Simulation summary

formula & space group & theory & result \\
\hline
MnPd$_{3}$Sb & No. 123 & DFT (r2SCAN) & occupation n_5p per Sb atom 3.5; barycentre of the filled part of the Sb 5p band referenced to the Fermi energy -4.34 eV \\
MgAu$_{5}$Zn & No. 123 & DFT (r2SCAN) & occupation n_5d per Au atom 9.8; barycentre of the filled part of the Au 5d band referenced to the Fermi energy -4.71 eV; occupation n_3d per Zn atom 10; barycentre of the filled part of the Zn 3d band referenced to the Fermi energy -7.77 eV \\
Ca$_{2}$Ni$_{3}$CuSi$_{4}$ & No. 115 & DFT (r2SCAN) & occupation n_3d per Ni atom 8.9; barycentre of the filled part of the Ni 3d band referenced to the Fermi energy -2.29 eV; occupation n_3d per Cu atom 9.7; barycentre of the filled part of the Cu 3d band referenced to the Fermi energy -3.80 eV; occupation n_3p per Si atom 3.3; barycentre of the filled part of the Si 3p band referenced to the Fermi energy -3.32 eV \\
C22H32Na2O16 & P-1 & r2SCAN+rVV10 & occupation n_1s per H atom 0.5; DOS-weighted average of E − E$_{VBM}$ over occupied H 1s states -5.99 eV; occupation n_2p per C atom 2.7; DOS-weighted average of E − E$_{VBM}$ over occupied C 2p states -4.44 eV; occupation n_2p per O atom 4.9; DOS-weighted average of E − E$_{VBM}$ over occupied O 2p states -3.32 eV \\
thorium oxysulfide (ThOS) & No. 129 & DFT (r2SCAN) & occupation n_6d per Th atom 1.7; DOS-weighted average of E − E$_{VBM}$ over occupied Th 6d states -3.93 eV; occupation n_5f per Th atom 0.6; DOS-weighted average of E − E$_{VBM}$ over occupied Th 5f states -2.62 eV; occupation n_2p per O atom 4.7; DOS-weighted average of E − E$_{VBM}$ over occupied O 2p states -3.79 eV \\
C$_{10}$H$_{8}$Cl$_{2}$N$_{2}$O$_{3}$S$_{2}$Sb$_{2}$ & No. 2 & r2SCAN+rVV10 & occupation n_5p per Sb atom 1.7; DOS-weighted average of E − E$_{VBM}$ over occupied Sb 5p states -3.24 eV; occupation n_2p per C atom 2.8; DOS-weighted average of E − E$_{VBM}$ over occupied C 2p states -5.22 eV; occupation n_2p per O atom 4.7; DOS-weighted average of E − E$_{VBM}$ over occupied O 2p states -3.40 eV \\
Ba$_{4}$B$_{11}$O$_{20}$F & No. 36 & DFT (r2SCAN) & occupation n_5p per Ba atom 5.9; DOS-weighted average of E − E$_{VBM}$ over occupied Ba 5p states -10.52 eV; occupation n_2p per B atom 1.1; DOS-weighted average of E − E$_{VBM}$ over occupied B 2p states -5.18 eV; occupation n_2p per O atom 5.0; DOS-weighted average of E − E$_{VBM}$ over occupied O 2p states -3.03 eV \\
AlAgK₂As₂ & #72 & r2SCAN+rVV10 & occupation n_3p per K atom 6.0; DOS-weighted average of E − E$_{VBM}$ over occupied K 3p states -14.76 eV; occupation n_4d per Ag atom 9.9; DOS-weighted average of E − E$_{VBM}$ over occupied Ag 4d states -4.17 eV; occupation n_3p per Al atom 1.9; occupation n_4s per As atom 1.6 \\